Computed values

ordered CdS<sub>0.2</sub>Te<sub>0.8</sub>(11-20) slab in R3m, 6.8 Å thick film by DFT (LDA) → electron affinity 4.08 eV